amorphous Ga-Zn oxide (Ga:Zn = 5:1), Ga atom (bonded to 4 O; 3.03 Å from the defect) at an O vacancy (charge +2; the missing O was bonded to 3 Ga; nearest metals Ga at 1.9 Å, Ga at 2.6 Å, Ga at 2.8 Å, Ga at 3.0 Å and Ga at 3.0 Å) by LAK on r2SCAN geometries (remark: such values missed their lab check; a learned potential made the glass; includes a lasting rearrangement of the glass) => ⁷¹Ga quadrupole coupling C_Q (eQV_zz/h) 22.2 MHz
amorphous Ga2O3, Ga atom (bonded to 4 O; 2.41 Å from the defect) at interstitial H (charge -1; as H on metal; nearest metals Ga at 1.5 Å, Ga at 2.4 Å, Ga at 3.1 Å, Ga at 3.2 Å and Ga at 3.3 Å) by r²SCAN (remark: such values missed their lab check; a learned potential made the glass; usually not the lowest form at this charge; the sign means little, as η is near 1) => ⁷¹Ga quadrupole coupling C_Q (eQV_zz/h) -10.6 MHz, ηQ 0.98
amorphous GaZnO_x (Ga/Zn = 2/1), Ga atom (bonded to 5 O at 1.87 to 2.08 Å), quenched, defect-free, sample ID 5 by LAK on r2SCAN geometries (remark: such values missed their lab check; a learned potential made the glass) => ⁷¹Ga quadrupole coupling C_Q (eQV_zz/h) -19.7 MHz
amorphous InGaO_x (In/Ga = 1/2), Ga atom (bonded to 4 O; 3.72 Å from the defect) at interstitial H (charge -1; as H on metal; nearest metals Ga at 1.8 Å, In at 2.1 Å, In at 2.4 Å, In at 3.3 Å and Ga at 3.5 Å) by r²SCAN (remark: such values missed their lab check; a learned potential made the glass; usually not the lowest form at this charge; includes a lasting rearrangement of the glass) => ⁷¹Ga quadrupole coupling C_Q (eQV_zz/h) 22.8 MHz, ηQ 0.47
amorphous In-Ga-Zn oxide (In:Ga:Zn = 3:2:1), Ga atom (bonded to 4 O at 1.79 to 1.91 Å), defect-free, quenched sample 7 by LAK on r2SCAN geometries (remark: such values missed their lab check; a learned potential made the glass; the sign means little, as η is near 1) => ⁷¹Ga quadrupole coupling C_Q (eQV_zz/h) 22.8 MHz
amorphous In-Ga oxide (In:Ga = 1:5), Ga atom (bonded to 4 O; 3.69 Å from the defect) at an O vacancy with two H 3.9 and 4.1 Å away (charge 0; as two H on metals; the missing O was bonded to 3 Ga; the metals nearest to the vacant site are Ga at 2.1 Å, Ga at 2.1 Å, Ga at 2.8 Å, Ga at 2.9 Å and Ga at 2.9 Å) by r²SCAN (remark: such values missed their lab check; a learned potential made the glass; includes a lasting rearrangement of the glass) => ⁷¹Ga quadrupole coupling C_Q (eQV_zz/h) 11.5 MHz, ηQ 0.57
amorphous multicomponent oxide with In, Ga and Zn cations in a mole ratio of 2:3:1, Ga atom (bonded to 4 O; 3.79 Å from the defect) at interstitial H (charge -1; as H on metal; nearest metals Ga at 1.6 Å, In at 2.0 Å, Zn at 3.0 Å, Ga at 3.1 Å and In at 3.5 Å) by LAK on r2SCAN geometries (remark: such values missed their lab check; a learned potential made the glass; usually not the lowest form at this charge; includes a lasting rearrangement of the glass) => ⁷¹Ga quadrupole coupling C_Q (eQV_zz/h) -13.9 MHz
amorphous multicomponent oxide with In, Ga and Zn cations in a mole ratio of 1:4:1, Ga atom (bonded to 5 O at 1.86 to 2.07 Å), quenched, defect-free, sample ID 7 by r2SCAN with semicore states (remark: such values missed their lab check; a learned potential made the glass) => ⁷¹Ga quadrupole coupling C_Q (eQV_zz/h) -15.7 MHz
amorphous InGaO_x (In/Ga = 1/1), Ga atom (bonded to 4 O; 2.34 Å from the defect) at two interstitial H from a split H2 (charge 0; as one H on metal and a hydroxyl; the metals nearest to either H are In at 1.8 Å, Ga at 2.3 Å, In at 2.7 Å, In at 2.7 Å and In at 2.8 Å) by HSE06 on r2SCAN geometries (remark: such values missed their lab check; a learned potential made the glass) => ⁷¹Ga quadrupole coupling C_Q (eQV_zz/h) 21.5 MHz
amorphous GaZnO_x (Ga/Zn = 1/2), Ga atom (bonded to 4 O at 1.84 to 1.92 Å), quenched, defect-free, sample ID 7 by LAK on r2SCAN geometries (remark: such values missed their lab check; a learned potential made the glass) => ⁷¹Ga quadrupole coupling C_Q (eQV_zz/h) 14.6 MHz
amorphous multicomponent oxide with In, Ga and Zn cations in a mole ratio of 1:2:1, Ga atom (bonded to 5 O; 3.89 Å from the defect) at interstitial H (charge +1; as a hydroxyl; nearest metals Ga at 2.5 Å, In at 2.7 Å, In at 3.0 Å, Zn at 3.0 Å and Ga at 3.1 Å) by LAK on r2SCAN geometries (remark: such values missed their lab check; a learned potential made the glass) => ⁷¹Ga quadrupole coupling C_Q (eQV_zz/h) 14.4 MHz
amorphous GaZnO_x (Ga/Zn = 1/1), Ga atom (bonded to 4 O at 1.81 to 1.87 Å), quenched, defect-free, sample ID 7 by LAK on r2SCAN geometries (remark: such values missed their lab check; a learned potential made the glass) => ⁷¹Ga quadrupole coupling C_Q (eQV_zz/h) 16.8 MHz
amorphous multicomponent oxide with In, Ga and Zn cations in a mole ratio of 1:1:2, Ga atom (bonded to 4 O at 1.82 to 1.94 Å), quenched, defect-free, sample ID 7 by LAK on r2SCAN geometries (remark: such values missed their lab check; a learned potential made the glass) => ⁷¹Ga quadrupole coupling C_Q (eQV_zz/h) 21.0 MHz
amorphous Ga-Zn oxide (Ga:Zn = 1:5), Ga atom (bonded to 4 O; 3.02 Å from the defect) at interstitial H (charge -1; as a hydroxyl; nearest metals Zn at 2.5 Å, Zn at 2.5 Å, Zn at 2.8 Å, Zn at 2.9 Å and Ga at 3.0 Å) by r²SCAN (remark: such values missed their lab check; a learned potential made the glass; metals trap two of the electrons, and in HSE06 such forms are almost never as stable as charge +1; includes a lasting rearrangement of the glass) => ⁷¹Ga quadrupole coupling C_Q (eQV_zz/h) 17.7 MHz, ηQ 0.38
amorphous In-Ga oxide (In:Ga = 2:1), Ga atom (with a share of the trapped electrons; neighbours O at 1.88, 1.94 and 1.95 Å; nearest metal In at 2.73 Å; 1.62 Å from the defect) at an O vacancy holding one H (charge -1; as H on metal; the missing O was bonded to 2 In and 1 Ga; nearest metals Ga at 1.6 Å, In at 1.9 Å, In at 2.4 Å, In at 3.1 Å and Ga at 3.1 Å) by LAK on r2SCAN geometries (remark: such values missed their lab check; a learned potential made the glass; metals trap two of the electrons, and in HSE06 such forms are almost never as stable as charge +1) => ⁷¹Ga quadrupole coupling C_Q (eQV_zz/h) -24.3 MHz, ηQ 0.16